MgMnO3 (R-3)
functional: r²SCAN+U
E_f: -2.39 eV/atom

Co2CrCl6 (C2/m)
functional: r²SCAN+U+rVV10
E_f: -1.14 eV/atom

Ti5ReSi4 (P4/m)
functional: DFT-r2SCAN
E_f: -0.79 eV/atom

FeMo(SO4)3 (R3)
functional: DFT-r2SCAN
E_f: -1.52 eV/atom

NaAlS2 (R-3m)
functional: r²SCANh
E_f: -1.41 eV/atom

NaV2O4 (Pmm2)
functional: r²SCAN+U
E_f: -2.40 eV/atom

LiHfSe2 (P-3m1)
functional: DFT-r2SCAN
E_f: -1.47 eV/atom

ordered In0.5Al2.5Se4 (C2)
functional: HSEsol
E_f: -0.91 eV/atom

PbWO4 (P3121)
functional: DFT-PBE
E_f: -1.91 eV/atom
observed: PbWO4 (I41/a): formation enthalpy -1121 kJ/mol, or -1.9369 eV/atom (298 K)

Sr2Sb (P4/nmm)
functional: DFT-r2SCAN
E_f: -1.02 eV/atom

Co2F6·3H2O (Cm)
functional: r²SCAN+rVV10
E_f: -1.61 eV/atom

CaCu2Ga (R-3m)
functional: DFT-PBEsol
E_f: -0.27 eV/atom